DFT results

r2SCAN molecular dynamics run on F-modified Si(100) (13.5 F nm⁻² added to the bare p(2×2) buckled-dimer reconstruction), one impact of a neutral 25 eV Ar atom, incident along the normal, aimed at a point 0.1 Å from the middle of the widest gap between the top atoms, on a line that passes 1.44 Å from F 0.5 Å below the top and 0.89 Å from Si 3.5 Å below the top, slab at 0 K, depths below the host's highest atom, negative above it (remark: one trajectory, not a mean) finished: projectile dNN (t = 672.5 fs) = 3.34 angstrom
r2SCAN molecular dynamics run on clean W(100), one impact of a neutral 15 eV He atom, incidence ⊥ surface, two top-layer W atoms 1.18 and 1.79 Å off the incident axis, slab T = 0 K, depth from the top host atom (+ below, − above) (remark: one trajectory, not a mean) finished: projectile dNN (t = 13.7 fs) = 1.49 angstrom, projectile dNN (t = 17.1 fs) = 1.44 angstrom, projectile dNN (t = 27.6 fs) = 1.66 angstrom, projectile dNN (t = 36.9 fs) = 1.48 angstrom, projectile dNN (t = 42.3 fs) = 2.14 angstrom, projectile dNN (t = 49.9 fs) = 3.85 angstrom
r2SCAN molecular dynamics run on clean Pt(111), one impact of a neutral 14.3 eV Xe atom, incidence angle 45° from the surface normal, impact parameters 1.84 and 1.91 Å to two top-layer Pt atoms, slab at 0 K, depth measured from the topmost host atom, positive inward (remark: one trajectory, not a mean) finished: projectile dNN (t = 1.3 fs) = 4.45 angstrom, projectile dNN (t = 16.5 fs) = 3.98 angstrom, projectile dNN (t = 30.6 fs) = 3.60 angstrom, projectile dNN (t = 44.8 fs) = 3.11 angstrom, projectile dNN (t = 59 fs) = 2.62 angstrom, projectile dNN (t = 73.8 fs) = 2.25 angstrom